Simulation summary

monoclinic Al<sub>2</sub>K<sub>2</sub>O<sub>3</sub>F<sub>2</sub> (C2/m, No. 12), P substitutional on O (P<sub>O</sub>) (4-fold site), 1 in 12 | MACE-MPA-0+D3(BJ) (machine-learned potential) | energy of substitution 6.53 eV